First-principles data

Within r2SCAN meta-GGA, an O atom (bonded to 2 In and 1 Ga at 1.82 to 2.19 Å) in InGaZnO4 (amorphous) (no defects, quench #8) (remark: such values missed their lab check; a learned potential made the glass) is found to have a ¹⁷O C_Q of 4.86 MHz and an asymmetry parameter η of the electric field gradient tensor of 0.34. Within r2SCAN meta-GGA, an O atom (bonded to 2 In and 2 Zn; 3.65 Å from the defect) at an O vacancy holding one H (charge -1; as H on metal; the missing O was bonded to 4 Zn; nearest metals Zn at 1.3 Å, Zn at 1.7 Å, Zn at 1.7 Å, Zn at 2.8 Å and In at 3.3 Å) in In-Zn-O in the amorphous phase (In:Zn at. ratio 1:3) (remark: such values missed their lab check; a learned potential made the glass; it may ionize in a larger cell; metals trap two of the electrons, and in HSE06 such forms are almost never as stable as charge +1; includes a lasting rearrangement of the glass) is found to have a ¹⁷O C_Q of -1.68 MHz and an asymmetry parameter η of the electric field gradient tensor of 0.42. An O atom (neighbours Ga at 1.90 Å (which has 5 O), In at 2.04 Å (6 O), In at 2.07 Å (5 O); 3.62 Å from the defect) at an O vacancy (charge 0; the missing O was bonded to 1 In and 2 Ga; nearest metals Ga at 1.4 Å, Ga at 2.0 Å, In at 2.1 Å, Ga at 3.4 Å and Ga at 3.4 Å) in In-Ga-O in the amorphous phase (In:Ga at. ratio 1:2) was studied in r2SCAN meta-GGA (remark: such values missed their lab check; a learned potential made the glass), where its ¹⁷O C_Q equals 4.17 MHz and its asymmetry parameter η of the electric field gradient tensor equals 0.48. An O atom (bonded to 2 In and 2 Zn; 3.34 Å from the defect) at an O vacancy holding one H (charge -1; as H on metal; the missing O was bonded to 2 In and 2 Ga; nearest metals In at 1.5 Å, Zn at 1.7 Å, In at 2.3 Å, Ga at 2.8 Å and Ga at 3.7 Å) in amorphous In-Ga-Zn oxide (In:Ga:Zn = 4:2:3) was studied in r2SCAN meta-GGA (remark: such values missed their lab check; a learned potential made the glass; metals trap two of the electrons, and in HSE06 such forms are almost never as stable as charge +1), where its ¹⁷O C_Q equals -1.66 MHz and its asymmetry parameter η of the electric field gradient tensor equals 0.76. Within LAK on r²SCAN geometries, an O atom (bonded to 2 In and 1 Zn; 2.70 Å from the defect) at an O vacancy (charge +2; the missing O was bonded to 2 In and 2 Zn; nearest metals In at 2.2 Å, In at 2.3 Å, Zn at 2.4 Å, Zn at 2.8 Å and Zn at 3.0 Å) in amorphous In-Ga-Zn-O (In:Ga:Zn = 3:1:1) (remark: such values missed their lab check; a learned potential made the glass) is found to have a ¹⁷O C_Q of -3.24 MHz. Within HSE06 on r²SCAN geometries, an O atom (bonded to 2 Ga and 2 Zn; 3.18 Å from the defect) at an O vacancy (charge 0; the missing O was bonded to 1 In and 2 Ga; nearest metals In at 1.4 Å, Ga at 2.0 Å, Ga at 2.5 Å, Zn at 3.5 Å and Ga at 3.5 Å) in amorphous In-Ga-Zn oxide (In:Ga:Zn = 2:3:1) (remark: such values missed their lab check; a learned potential made the glass) is found to have a ¹⁷O C_Q of -2.39 MHz. An O atom (bonded to 3 In and 1 Ga at 1.87 to 2.41 Å) in amorphous In-Ga-Zn-O (In:Ga:Zn = 4:1:1) (no defects, quench #3) was studied in r²SCAN with semicore states (remark: such values missed their lab check; a learned potential made the glass), where its ¹⁷O C_Q equals 3.49 MHz. Within LAK on r²SCAN geometries, an O atom (bonded to 3 Ga; 3.83 Å from the defect) at interstitial H (charge -1; as a hydroxyl; nearest metals Ga at 2.4 Å, Ga at 2.7 Å, In at 2.7 Å, Ga at 2.9 Å and Ga at 3.6 Å) in In-Ga-O in the amorphous phase (In:Ga at. ratio 1:5) (remark: such values missed their lab check; a learned potential made the glass; metals trap two of the electrons, and in HSE06 such forms are almost never as stable as charge +1; includes a lasting rearrangement of the glass) is found to have a ¹⁷O C_Q of 5.22 MHz. An O atom (bonded to 2 In and 1 Ga at 1.81 to 2.13 Å) (the higher in coupling of 2 such) in amorphous In-Ga-Zn-O (In:Ga:Zn = 2:2:1) (no defects, quench #3) was studied in HSE06 on r²SCAN geometries (remark: such values missed their lab check; a learned potential made the glass), where its ¹⁷O C_Q equals 5.96 MHz. An O atom (bonded to 4 In; 2.78 Å from the defect) at interstitial H (charge -1; as a hydroxyl; nearest metals In at 2.6 Å, In at 2.8 Å, In at 2.8 Å, In at 2.9 Å and Ga at 3.0 Å) in In-Ga-O in the amorphous phase (In:Ga at. ratio 3:1) was studied in HSE06 on r²SCAN geometries (remark: such values missed their lab check; a learned potential made the glass; the structure isn't a minimum in HSE06; it may ionize in a larger cell; metals trap two of the electrons, and in HSE06 such forms are almost never as stable as charge +1; includes a lasting rearrangement of the glass), where its ¹⁷O C_Q equals 2.44 MHz. An O atom (bonded to 3 In; 2.87 Å from the defect) at an O vacancy (charge +2; the missing O was bonded to 3 In; nearest metals In at 2.2 Å, In at 2.4 Å, In at 2.6 Å, In at 3.2 Å and In at 3.6 Å) in amorphous In2O3 was studied in HSE06 on r²SCAN geometries (remark: such values missed their lab check; a learned potential made the glass), where its ¹⁷O C_Q equals 5.56 MHz. Within HSE06 on r²SCAN geometries, an O atom (bonded to 2 Ga and 1 Zn; 2.59 Å from the defect) at an O vacancy holding one H (charge +1; as H on metal; the missing O was bonded to 1 In and 3 Ga; nearest metals Ga at 1.6 Å, Ga at 2.3 Å, In at 2.4 Å, Ga at 2.5 Å and Ga at 3.1 Å) in amorphous In-Ga-Zn-O (In:Ga:Zn = 1:3:2) (remark: such values missed their lab check; a learned potential made the glass; the sign means little, as η is near 1) is found to have a ¹⁷O C_Q of -5.78 MHz. Within HSE06 on r²SCAN geometries, an O atom (bonded to 2 Ga and 1 Zn; 3.06 Å from the defect) at interstitial H (charge +1; as a hydroxyl; nearest metals Ga at 2.5 Å, In at 2.7 Å, Zn at 2.7 Å, In at 2.9 Å and Ga at 2.9 Å) in amorphous In-Ga-Zn-O (In:Ga:Zn = 1:2:1) (remark: such values missed their lab check; a learned potential made the glass) is found to have a ¹⁷O C_Q of 5.34 MHz. An O atom (bonded to 2 Ga and 1 Zn; 3.59 Å from the defect) at interstitial H (charge +1; as a hydroxyl; nearest metals Ga at 2.4 Å, In at 2.6 Å, Zn at 2.6 Å, Ga at 2.8 Å and In at 3.1 Å) in amorphous In-Ga-Zn-O (In:Ga:Zn = 3:2:1) was studied in LAK on r²SCAN geometries (remark: such values missed their lab check; a learned potential made the glass), where its ¹⁷O C_Q equals 4.00 MHz. Within r²SCAN with semicore states, an O atom (bonded to 1 In, 1 Ga and 2 Zn at 1.84 to 2.34 Å) in amorphous In-Ga-Zn-O (In:Ga:Zn = 1:3:6) (no defects, quench #1) (remark: such values missed their lab check; a learned potential made the glass) is found to have a ¹⁷O C_Q of -3.42 MHz. An O atom (bonded to 3 In and 1 Zn; 3.64 Å from the defect) at an O vacancy (charge +2; the missing O was bonded to 3 In; nearest metals In at 2.2 Å, In at 2.9 Å, In at 3.0 Å, Zn at 3.1 Å and Ga at 3.6 Å) in amorphous In-Ga-Zn-O (In:Ga:Zn = 2:1:2) was studied in LAK on r²SCAN geometries (remark: such values missed their lab check; a learned potential made the glass), where its ¹⁷O C_Q equals -3.83 MHz. An O atom (bonded to 1 In and 2 Ga; 3.58 Å from the defect) at interstitial H (charge +1; as a hydroxyl; nearest metals In at 2.7 Å, In at 2.7 Å, Ga at 2.8 Å, In at 2.8 Å and In at 2.9 Å) in In-Ga-O in the amorphous phase (In:Ga at. ratio 1:1) was studied in r2SCAN meta-GGA (remark: such values missed their lab check; a learned potential made the glass; includes a lasting rearrangement of the glass), where its ¹⁷O C_Q equals 5.36 MHz and its asymmetry parameter η of the electric field gradient tensor equals 0.30. Within LAK on r²SCAN geometries, an O atom (bonded to 1 Ga and 2 Zn; to 2 Ga and 1 Zn without the defect; 3.67 Å from the defect) at interstitial H (charge -1; as a hydroxyl; nearest metals Ga at 2.3 Å, Ga at 2.4 Å, Ga at 2.4 Å, Ga at 2.9 Å and Ga at 3.0 Å) in Ga-Zn-O in the amorphous phase (Ga:Zn at. ratio 5:1) (remark: such values missed their lab check; a learned potential made the glass; metals trap two of the electrons, and in HSE06 such forms are almost never as stable as charge +1) is found to have a ¹⁷O C_Q of 3.41 MHz. An O atom (bonded to 2 In and 1 Zn; 3.30 Å from the defect) at an O vacancy (charge 0; the missing O was bonded to 1 In, 1 Ga and 2 Zn; nearest metals Ga at 1.7 Å, In at 1.8 Å, Zn at 1.9 Å, Zn at 2.8 Å and Zn at 2.9 Å) in amorphous In-Ga-Zn-O (In:Ga:Zn = 5:1:6) was studied in HSE06 on r²SCAN geometries (remark: such values missed their lab check; a learned potential made the glass), where its ¹⁷O C_Q equals 4.18 MHz. An O atom (bonded to 3 Ga; 3.60 Å from the defect) at an O vacancy holding two H (charge +2; as one H on metal and a hydroxyl; the missing O was bonded to 3 Ga; nearest metals Ga at 1.8 Å, Ga at 1.8 Å, Ga at 2.6 Å, Ga at 3.1 Å and Ga at 3.5 Å) in Ga2O3 (amorphous) was studied in r2SCAN meta-GGA (remark: such values missed their lab check; a learned potential made the glass), where its ¹⁷O C_Q equals 6.01 MHz and its asymmetry parameter η of the electric field gradient tensor equals 0.24. An O atom (bonded to 1 In, 1 Ga and 2 Zn; 3.70 Å from the defect) at interstitial H (charge -1; as H on metal; nearest metals Zn at 1.7 Å, In at 2.0 Å, Zn at 3.0 Å, In at 3.0 Å and Zn at 3.5 Å) in amorphous In-Ga-Zn-O (In:Ga:Zn = 2:1:3) was studied in HSE06 on r²SCAN geometries (remark: such values missed their lab check; a learned potential made the glass; usually not the lowest form at this charge), where its ¹⁷O C_Q equals -2.77 MHz. Within LAK on r²SCAN geometries, an O atom (bonded to 3 In and 1 Zn; 2.69 Å from the defect) at interstitial H (charge -1; as H on metal; nearest metals Zn at 1.7 Å, Zn at 1.7 Å, In at 2.5 Å, Ga at 3.0 Å and Zn at 3.2 Å) in amorphous In-Ga-Zn-O (In:Ga:Zn = 2:1:1) (remark: such values missed their lab check; a learned potential made the glass; usually not the lowest form at this charge) is found to have a ¹⁷O C_Q of 1.04 MHz. An O atom (bonded to 4 In; 2.90 Å from the defect) at an O vacancy (charge 0; the missing O was bonded to 3 In; nearest metals In at 1.6 Å, In at 2.0 Å, In at 2.3 Å, In at 3.6 Å and In at 3.6 Å) in In-Zn-O in the amorphous phase (In:Zn at. ratio 2:1) was studied in HSE06 on r²SCAN geometries (remark: such values missed their lab check; a learned potential made the glass; it may ionize in a larger cell), where its ¹⁷O C_Q equals 2.15 MHz.